At the r2SCAN+rVV10 level, a-Te₀.₅₆Sb₀.₂₃Ge₀.₂₁ (remark: a learned potential made the glass; its conductivities tend to be high) shows a k_min(300 K) in the Cahill-Pohl model of 0.26 W/mK, a high-temperature k_min from the Cahill model of 0.26 W/mK, a longitudinal acoustic velocity of 2.35 km/s and a v_T of 1.26 km/s.

At the r2SCAN+rVV10 level, amorphous Sb23Ge7Se46Te24 (remark: a learned potential made the glass; its conductivities tend to be high) shows a k_min(300 K) in the Cahill-Pohl model of 0.25 W/mK, a high-temperature k_min from the Cahill model of 0.26 W/mK, a longitudinal acoustic velocity of 2.22 km/s and a v_T of 1.19 km/s.

According to r2SCAN+rVV10, a-Se-As-Te (20 at.% As and 20 at.% Te, balance Se) (remark: a learned potential made the glass; its conductivities tend to be high) has a k_min(300 K) in the Cahill-Pohl model of 0.25 W/mK, a high-temperature k_min from the Cahill model of 0.25 W/mK, a longitudinal acoustic velocity of 2.16 km/s and a v_T of 1.12 km/s.

According to r2SCAN+rVV10, a-Nb₀.₆₁Si₀.₃₉O₂.₃ (remark: a learned potential made the glass; the cells have voids) has a k_min(300 K) in the Cahill-Pohl model of 0.75 W/mK, a high-temperature k_min from the Cahill model of 0.80 W/mK, a longitudinal acoustic velocity of 4.17 km/s and a v_T of 2.46 km/s.